Compound, Symmetry, System, Method, Remark, "Distance from the Si atom to its nearest neighbour, P (charge 0) [Å]", "Distance from the Si atom to its nearest neighbour, P (charge -1) [Å]", "Distance from the Si atom to its nearest neighbour, Ga (charge -2) [Å]"
zinc-blende GaP, F-43m, interstitial Si, r2SCAN, the guest may have taken a host atom's site, 2.23, 2.32, 2.31